DFT results

α-cristobalite SiO$_2$(101) slab bearing 4.9 single silanols (≡Si-OH) per square nanometer of surface, band of the antisymmetric deformation of CH3 bonded to Si (6 modes per cell) at the reacting site before the step O-SiMe3* + SiH(NMe2)3 → O-SiH(NMe2)2* + SiMe3(NMe2) (earlier: SiMe3(NMe2) binds at O-H and loses NMe2 as HNMe2), 1.6 nm² cell / r2SCAN+rVV10 (remark: such values missed their lab check in r2SCAN+rVV10) / harmonic wavenumber of the band's lowest mode 1434 cm-1 / harmonic wavenumber of the band's highest mode 1465 cm-1 / harmonic wavenumber (as seen by a field normal to the surface) 1460 cm-1 / harmonic wavenumber (as seen by a field parallel to the surface) 1449 cm-1